## ZnGaSbTe (R3m), (11-20) surface
r²SCAN+rVV10 results
ionization energy: 5.02 eV

## NbZnLaCaN4 (No. 82)
r²SCAN with independent particles and HSE06's gap, at long wavelengths results
long-wavelength birefringence in the independent-particle approximation: 0.193
independent-particle refractive index in the long-wavelength limit: 2.58

## zinc scandium nitride ZnSc12N13 (No. 87)
r2SCAN results
G: 145 GPa
Young modulus: 354 GPa

## tantalum molybdenum oxide TaMo2O6 (No. 102)
r²SCAN+U results
density ρ: 7.30 g cm⁻³
energy above the convex hull of competing phases: 16 meV atom⁻¹